When RbCuScSe3 [Cmcm] is calculated with r²SCAN+rVV10, the ε_2^inter(3 eV) is 7.3 and the ε_2^inter(5 eV) is 4.0.
We ran DFT (r2SCAN) on hexagonal scandium nickel germanide (ScNi2Ge) [P63/mmc, no. 194] and found that its cell volume per atom is 14.1 Å³ per atom.
We ran DFT (r2SCAN) on orthorhombic Sr2MgCu2 intermetallic [Immm, no. 71] and found that its reflectivity for light of wavelength 450 nm is 58 %, its reflectivity for light of wavelength 550 nm is 69 %, its reflectivity for light of wavelength 633 nm is 69 % and its reflectivity for light of wavelength 650 nm is 70 %.
We ran DFT (r2SCAN) on cubic HfZn22 intermetallic [Fd-3m, no. 227] and found that its elastic stiffness C11 is 159 GPa, its elastic stiffness C12 is 66.9 GPa and its elastic stiffness C44 is 57.6 GPa.
We ran DFT (r2SCAN) on tetragonal TiVCrMn intermetallic [P4mm, no. 99] and found that its μ_0M_s is 0.41 T and its spin polarization of the density of states at the Fermi level is -70 %.
We ran DFT (r2SCAN) on cubic Sc12MgCo6 intermetallic [Im-3, no. 204] and found that its formation enthalpy is -0.12 eV atom⁻¹.
When tetragonal rubidium copper fluoride (Rb3Cu2F7) [I4/mmm, no. 139] is calculated with r²SCAN+U, the occupation n_4p per Rb atom is 6.0, the normalized first moment of the occupied Rb 4p projected density of states about the VBM is -8.75 eV, the occupation n_3d per Cu atom is 9.1, the normalized first moment of the occupied Cu 3d projected density of states about the VBM is -3.60 eV, the occupation n_2p per F atom is 5.8 and the normalized first moment of the occupied F 2p projected density of states about the VBM is -3.07 eV.
When tetragonal YTi2Nb intermetallic [P4/mmm, no. 123] is calculated with DFT (r2SCAN), the Y 4d partial density of states at the Fermi level per eV per Y atom is 1.00, the Ti 3d partial density of states at the Fermi level per eV per Ti atom is 1.24 and the Nb 4d partial density of states at the Fermi level per eV per Nb atom is 0.51.
When orthorhombic vanadium silicide (V2Si) [Pnma, no. 62] is calculated with DFT (r2SCAN), the EFG V_zz (Si) is -2.51 ×10²¹ V/m² and the EFG asymmetry (Si) is 0.42.
When Ca3Zn9Ga2 [Immm] is calculated with DFT (r2SCAN), the intraband plasma frequency is 4.89 eV, the RMS Fermi velocity is 7.15 ×10⁵ m/s, the bulk resistivity × electron mean free path is 15.5 ×10⁻¹⁶ Ω m², the minimum plasma frequency is 4.31 eV, the ħω_p (max) is 5.62 eV and the figure of merit ρλ along the optimal transport axis is 12.0 ×10⁻¹⁶ Ω m².
We ran r²SCAN+rVV10 on orthorhombic barium aluminum arsenide (Ba3AlAs3) [Cmce, no. 64] and found that its ratio of bulk modulus to shear modulus is 2.08, its longitudinal wave velocity is 3.74 km s⁻¹, its transverse speed of sound is 2.03 km s⁻¹, its average elastic wave velocity v_m is 2.26 km s⁻¹, its θ_D is 211 K and its κ_min is 0.43 W/m·K.
We ran hybrid DFT (HSE06) on triclinic C16H13FN2O2 [P-1, no. 2] and found that its theoretical lowest direct bandgap is 3.53 eV and its theoretical E_gap with SO coupling is 3.47 eV.
When SrPb(CN2)Cl2 [Cm] is calculated with DFT (r2SCAN), the electron effective mass m_n* (density of states) is 1.3 m_e, the conduction band effective density of states N_c at 300 K is 3.9e+19 per cm³, the energy separation to the next conduction band is 0.85 eV, the hole effective mass is 1.3 m_e, the density-of-states mass m_d* for holes is 2.6 m_e and the valence band effective density of states N_v at 300 K is 1.1e+20 per cm³.
We ran DFT (r2SCAN) on Ba2CuPO [P21/m] and found that its bulk modulus K is 55 GPa.
When monoclinic C17H20N2 [P21, no. 4] is calculated with hybrid DFT (HSE06), the theoretical band gap is 3.49 eV.
When D024 TiPd3 [P63/mmc, no. 194] is calculated with DFT (r2SCAN) (remark: metallic, and in good metals electrons carry most of the heat), the electronic thermal conductivity from the Wiedemann–Franz law at 300 K is 20 W/m·K, the ratio of bulk modulus to shear modulus is 2.23, the longitudinal wave velocity is 5.54 km s⁻¹, the transverse speed of sound is 2.94 km s⁻¹, the average elastic wave velocity v_m is 3.28 km s⁻¹, the θ_D is 398 K and the κ_min is 1.1 W/m·K.